First-principles data

[HSE06] Sr2P (R-3m, #166), (11-20) facet, 8.8 Å slab: electron affinity = 2.42 eV
[HSE06] Hf2CuGe (P21/m), (001) surface, 14.0 Å film: calculated band gap = 0.00 eV